N on As's site in Ti2RhIrAs2 (Pm) (site 1b at 0.12 0.5 0.88) was studied in r2SCAN with HSE06 band edges, where its ZPL for capture of a valence-band hole (initial charge state -1) equals 0.93 eV, its reorganisation energy λ for hole capture by a centre of charge -1 equals 0.43 eV, its average vibrational quantum for hole capture by a center of charge -1 equals 15 meV, its Huang–Rhys factor (lower bound) for hole capture in the -1 charge state equals 28.4, its classical hole capture barrier from the configuration coordinate diagram (initial charge -1) equals 0.14 eV and its E_em (radiative h⁺ capture, initial charge -1) equals 0.50 eV.
A substitutional Zr impurity at the La site in hexagonal AlZnLa3S7 (P63) (in the growth regime where the defect forms most readily) was studied in r2SCAN with HSE06 band edges (remark: further charges may be stable), where its formation energy E_f of the defect with charge +1 for a Fermi level at the top of the valence band equals -0.46 eV and its formation energy E_f of the defect with charge 0 for a Fermi level at the top of the valence band equals 1.83 eV.
F on O's site next to interstitial H in α-Al2O3 (R-3c) was studied in HSE06, where its complex binding energy (positive if bound) for (F_{O}-H_{i})[2+] from F_{O}[1+] + H_{i}[1+] equals -0.12 eV, its complex binding energy (positive if bound) for (F_{O}-H_{i})[0] from F_{O}[1+] + H_{i}[1-] equals 0.99 eV and its complex binding energy (positive if bound) for (F_{O}-H_{i})[2-] from F_{O}[1-] + H_{i}[1-] equals 0.58 eV.
The (001) surface of Ag2Cu(NO3)4 (P-1) (ending in O (out of NO) over half a plane of O, N (out of NO), O, N (out of NO) and O, from the bulk band edges) was studied in HSE06, where its conduction band minimum below the vacuum level equals 5.4 eV.
Within r2SCAN, tetragonal Ga4Ba(001) surface (I4/mmm) (Ga termination above 2 Ga) is found to have a work function φ of 4.2 eV.
The (100) surface of MgAl4O7 (C2/c) (ending in O over Al, from the bulk band edges) was studied in r2SCAN, where its conduction band minimum below the vacuum level equals 2.8 eV.
Within r2SCAN with HSE06 band edges, interstitial O in rhombohedral bismuth scandium oxide (R3c) (remark: further charges may be stable) is found to have a transition level ε(0/2-) measured from the VBM of 1.55 eV and a transition level ε(0/2-) measured down from the CBM of 2.73 eV.
The O vacancy in pyrophyllite dehydroxylate (Al2Si4O11) (site at 0 0 0, multiplicity 1, Wyckoff letter a) was studied in r2SCAN+rVV10 with HSE06 band edges, where its number of unpaired electrons in the +2 charge state equals 0.00, its number of unpaired electrons in the +1 charge state equals 1, its number of unpaired electrons in the 0 charge state equals 0.00 and its number of unpaired electrons in the -1 charge state equals 1.